First-principles data

WPt<sub>6</sub>In [P4/mmm], Ga dopant on an In site, substituted fraction x = 1/4 by r2SCAN => D(E) averaged from about 0.4 eV below to about 0.4 eV above E<sub>F</sub> 0.613 states/eV per atom
Ag3La2GaO6 [C2/m] by PBEsol => electron band mass 0.64 m0
ordered CsCl<sub>0.75</sub>Br<sub>0.25</sub> [I4/mmm], neutral missing Cl atom (site 1 of 2), 32-atom supercell, referenced to the pure elements by r2SCAN => energy of formation 4.67 eV
La6AlSb2 [P-62m], (10-10) surface, 14.7 Å film by rMS-RPBEl => WF 2.53 eV
Ag<sub>2</sub>Al<sub>2</sub>STe<sub>3</sub> [C2], Sb dopant on a S site, substituted fraction x = 1/6 by PBEsol (remark: doubtful) => total spin moment m<sub>s</sub> of the cell 0.499 μ_B, largest on-site spin moment 0.094 μ_B
Nb<sub>11</sub>W [Immm] by r2SCAN => lattice parameter a 4.643 angstrom, b lattice parameter 9.301 angstrom, lattice constant c 9.898 angstrom
Y<sub>2</sub>O<sub>3</sub>, (001)-oriented slab, around 13 angstroms thick, outermost yttrium swapped out for gadolinium by v2-sregTM => total magnetic moment per atom 0.70 μ_B/atom
(010) Pt<sub>4</sub>Pd<sub>3</sub> surface [Immm], 5.9 Å thick layer by r2SCAN+SOC => D(E) averaged from about 0.2 eV below to about 0.2 eV above E<sub>F</sub> 1.690 states/eV per atom
(0001) Ir<sub>2</sub>CoAl<sub>4</sub> surface [R-3m], 6.6 Å thick layer by HSE06 (remark: doubtful: it includes the strain energy of another functional's geometry) => E<sub>surf</sub> 1.67 J m⁻²
SnZn<sub>3</sub>S<sub>4</sub> [P-43m] by r2SCAN => electron band mass 0.39 m0
ordered PbSi<sub>1.5</sub>Ge<sub>2.5</sub> [Imm2] by PBEsol => average volume per atom 24.8 Å^3/atom
Sr<sub>2</sub>SnO<sub>4</sub> [P4<sub>2</sub>/ncm], Cr dopant on a Sn site, substituted fraction x = 1/4 by SCAN+rVV10 => total spin moment m<sub>s</sub> of the cell 2.004 μ_B, largest on-site spin moment 1.931 μ_B
ordered Sn<sub>0.5</sub>Ge<sub>0.5</sub> [P-4m2] by LAK => D(E) averaged from about 0.4 eV below to about 0.4 eV above E<sub>F</sub> 0.071 states/eV per atom
(10-10) NbMnAs surface [P-62m], 5.6 Å thick layer by PBEsol (remark: not the ground state) => average nearest-neighbor distance 2.489 angstrom, slab thickness between the outermost nuclei 4.181 angstrom, minimum atomic pair distance r<sub>min</sub> 2.444 angstrom
AgPtAu<sub>2</sub>Al<sub>4</sub> [P2<sub>1</sub>] by r2SCAN => D(E) averaged from about 0.4 eV below to about 0.4 eV above E<sub>F</sub> 0.168 states/eV per atom
Ba<sub>2</sub>BO<sub>3</sub>Br [P-3m1] by evGW@r2SCAN => calculated widest DOS gap near the Fermi level E<sub>F</sub> 5.501 eV, calculated energy of the lowest unoccupied state relative to the highest occupied state 5.501 eV
LaIr2O6 [P-31m] by optB88-vdW => total magnetic moment per atom 0.23 μ_B/atom
Zr<sub>2</sub>IrPtSi<sub>2</sub> [Pmn2<sub>1</sub>], neutral antisite Zr on the Ir sublattice, 24-atom supercell, referenced to the pure elements by rev-vdW-DF2 (remark: doubtful: it includes the strain energy of another functional's geometry) => energy of formation 2.19 eV
(11-20) BaIrIn<sub>2</sub> surface [R3m], 7.0 Å thick layer by PBEsol => E<sub>surf</sub> 0.74 J m⁻²
(100) Ni<sub>2</sub>CuAl surface [I4/mmm], 7.4 Å thick layer by r2SCAN => average nearest-neighbor distance 2.433 angstrom, slab thickness between the outermost nuclei 5.645 angstrom, minimum atomic pair distance r<sub>min</sub> 2.402 angstrom
CrRh<sub>5</sub> [P-62m] by MACE-MPA-0 (machine-learned potential) => enthalpy of formation -0.06 eV atom⁻¹
TiMo2SiC4 [P3m1] by EV93 => D(E) averaged from about 0.4 eV below to about 0.4 eV above E<sub>F</sub> 0.290 states/eV per atom
CaAg2SiSe4 [I222], (100) surface, 14.1 Å film by r2SCAN => average nearest-neighbor distance 2.481 angstrom, slab thickness between the outermost nuclei 13.49 angstrom, minimum atomic pair distance r<sub>min</sub> 2.275 angstrom
Fr<sub>2</sub>NaTlF<sub>6</sub> [Fm-3m], O dopant on a F site, with 4.17% oxygen by PBEsol => total spin moment m<sub>s</sub> of the cell 1 μ_B, largest on-site spin moment 0.861 μ_B